DFT results

the gas-phase dissociative electron attachment e⁻ + EtCHO → CH2CH2CHO + H⁻, parent molecule: propanal; r2SCAN-D4//ωB97X-D3(BJ) (remark: not checked against measurements); thermochemical threshold energy at 0 K: 3.40 eV
the gas-phase dissociative electron attachment e⁻ + AlH2(NH2) → AlH(NH2) + H⁻; B2GP-PLYP-D3(BJ)//ωB97X-D3(BJ) (remark: not checked against measurements); thermochemical threshold energy at 0 K: 3.06 eV
gas-phase dissociative ionization e⁻ + HfCl3(OEt) → HfCl3 + OEt⁺ (rearranged) + 2 e⁻; ωB97M-V//ωB97X-D3(BJ) (remark: not checked against measurements); thermochemical threshold energy at 0 K: 11.62 eV
gas-phase dissociative electron attachment e⁻ + SnMe3Br → SnMe2Br + CH3⁻; r2SCAN-D4//ωB97X-D3(BJ) (remark: not checked against measurements); thermochemical threshold energy at 0 K: 2.75 eV